According to RPBE, S at the Σ19 symmetric tilt grain boundary of bcc Mo with boundary plane (116) and tilt axis [1-10] (areal solute density 1/0.61 nm⁻²) (remark: the same calculation in r2SCAN missed its lab check) has a segregation energy at the most stable site, relative to a substitutional site in bulk Mo (negative = favorable segregation) of -2.96 eV.